r2SCAN run on PrPdIn (11-21) surface in P-62m, alternate slab termination finished: surface energy = 1.1 J/m²
r²SCAN+rVV10 run on Tl-2234 (Tl-2234) finished: density = 6.69 g/cm³, energy above competing phases = 2 meV/atom, cohesive energy = 4.76 eV/atom, states at Fermi level = 0.10 per eV per atom
r²SCAN+rVV10 run on BiAlO3 in Pcca finished: formation energy = -2.3 eV per atom
r²SCAN+rVV10 run on tetracalcium trialuminate (110) surface in I-43m (remark: a learned potential puts a cut that couldn't be used 1.15 J/m² lower) finished: semilocal electron affinity = 2.47 eV, semilocal ionisation energy = 6.90 eV